First-principles data

Within DFT (LDA), Cd4Se3Te [Cm] (remark: doubtful: it includes the strain energy of another functional's geometry) is found to have a formation energy of -0.47 eV/atom.